Simulation summary

When BaSn(AsO₄)₂ [#147] is calculated with r2SCAN, the Fröhlich α (electrons) is 3.17, the e⁻ polaron binding energy is 132 meV, the polaronic electron mass is 0.92 m0, the Fröhlich α (holes) is 6.98 and the average LO phonon energy is 40 meV. We ran r²SCAN+SOC on electrons in Sr₂GeF₈ [#12] and found that its maximum S²σ/τ at room temperature is 3.5 ×10¹⁰ W/(m K² s), its maximum S²σ/τ at 600 K is 9.6 ×10¹⁰ W/(m K² s) and its maximum S²σ/τ at 900 K is 17 ×10¹⁰ W/(m K² s). We ran r2SCAN on CdZnS2 [I-42d] (at 300 K) and found that its lattice thermal conductivity κL is 10 W m-1 K-1, its monoisotopic lattice thermal conductivity is 11 W m-1 K-1, its phonon thermal conductivity κph in grains of size 100 nm is 4.3 W m-1 K-1, its lattice component of thermal diffusivity is 6.2 mm²/s, its isochoric heat capacity per unit volume is 1.70 MJ/(m³ K) and its heat-capacity-weighted anharmonic linewidth-to-frequency ratio in percent is 1.1. We ran r²SCAN+SOC on PtGeSe₄ [#12] (remark: The undoped crystal's own electrons and holes change the coefficient by 10 μV/K or more up to 10¹⁸ per cm³ at 600 K and up to 10¹⁹ at 900 K, and the second set's often at heavier doping and lower temperature too. Those values hang on the gap, and on giving electrons and holes the same relaxation time. r2SCAN usually makes a gap too narrow. HSE06 gives these bands a gap of 0.94 eV) and found that its S_undoped(600 K) is 116 uV/K and its S_undoped(900 K) is 89 uV/K.